## breakdown of CH₂NCC already adsorbed on Ni/Si-terminated NiSi(111) into CH₂* and CCN*
rev-vdW-DF2 results
breaking N-C bond distance at the TS: 2.16 Å
ν_imag of the transition state (magnitude, slab frozen): 365 cm⁻¹
net Bader charge on the adsorbate in the activated complex: -2.12 e
zero-point energy contribution to the forward activation barrier: -0.11 eV

## surface reaction CH₃C(CH)NCCH₃_ads → CH₃C(CH)N_ads + CH₃C_ads on CoSi₂(111), Si termination
rev-vdW-DF2 results
breaking N-C bond distance at the TS: 2.27 Å
ν_imag of the transition state (magnitude, slab frozen): 194 cm⁻¹
net Bader charge on the adsorbate in the activated complex: -2.21 e
zero-point energy contribution to the forward activation barrier: -0.07 eV